DFT results

- MgSnP in P4/nmm, no. 129: PBEsol density of states within about 0.2 eV of the Fermi energy 0.244 states/eV per atom, G_VRH 18.02 GPa, Young's modulus (Voigt–Reuss–Hill average) 47.05 GPa, elastic constant C11 58.87 GPa, elastic constant C12 39.78 GPa, elastic constant C13 23.67 GPa
- orthorhombic barium vanadium trisulfide(110), 5.7 Å film: PBEsol density of states within about 0.2 eV of the Fermi energy 0.614 states/eV per atom, spin polarization P close to the Fermi level 78.40 %, maximum atom-resolved spin moment 0.487 Bohr magnetons
- Sc₂NiAs in Amm2, no. 38: PBEsol density of states within about 0.2 eV of the Fermi energy 0.665 states/eV per atom, ⟨v_F⟩ 2.622 10⁵ m/s, G_VRH 64.34 GPa, Young's modulus (Voigt–Reuss–Hill average) 161.9 GPa, Voigt-Reuss-Hill Poisson ratio ν_VRH 0.258, longitudinal sound speed in the polycrystalline material 6.046 km s⁻¹
- Ta₂CSb₂ in R3̄m, no. 166: HISS density of states within about 0.2 eV of the Fermi energy 0.343 states/eV per atom
- Mn₂FeCo(112̄0) in R3m, no. 160, 7.3 Å film: r2SCAN density of states within about 0.2 eV of the Fermi energy 0.591 states/eV per atom, spin polarization P close to the Fermi level -43.50 %, maximum atom-resolved spin moment 4.185 Bohr magnetons
- PdAuNiSn₂(112̄0) in P3m1, no. 156, 4.4 Å film: r2SCAN density of states within about 0.2 eV of the Fermi energy 0.538 states/eV per atom
- ZrCoCu₂(100) in I4/mmm, no. 139, 7.2 Å film: LDA density of states within about 0.2 eV of the Fermi energy 0.752 states/eV per atom
- LuB₂C(100) in Pbam, no. 55, 13.3 Å film: SG4 density of states within about 0.2 eV of the Fermi energy 0.204 states/eV per atom
- TiCo₃Al₂ in P4/mmm, no. 123: TM density of states within about 0.2 eV of the Fermi energy 0.429 states/eV per atom, spin polarization P close to the Fermi level 74.55 %, maximum atom-resolved spin moment 0.528 Bohr magnetons
- ThFe2Si2 in I4/mmm: r2SCAN density of states within about 0.2 eV of the Fermi energy 0.602 states/eV per atom
- Mg₂PtAl(112̄0) in P6₃/mmc, no. 194, 10.9 Å film: optPBE-vdW density of states within about 0.2 eV of the Fermi energy 0.462 states/eV per atom
- TiAu₂Zn₂(001) in Cmcm, no. 63, 6.5 Å film: rev-vdW-DF2 density of states within about 0.2 eV of the Fermi energy 0.666 states/eV per atom
- TiAl₂(100) in Pmmn, no. 59, 4.6 Å film: TM density of states within about 0.2 eV of the Fermi energy 1.126 states/eV per atom
- FeIr₄Zn, (110)-oriented slab, about 8 Å thick, with Co for the outermost Fe: r2SCAN density of states within about 0.2 eV of the Fermi energy 0.995 states/eV per atom, spin polarization P close to the Fermi level -3.80 %, maximum atom-resolved spin moment 3.133 Bohr magnetons
- TaWN(101̄0) in P31m, no. 157, 18.0 Å film: MS-PBEl density of states within about 0.2 eV of the Fermi energy 0.533 states/eV per atom
- Zr₅Ru₄Ni(101) in P4/mmm, no. 123, 9.5 Å film: LDA (remark: doubtful) density of states within about 0.2 eV of the Fermi energy 0.819 states/eV per atom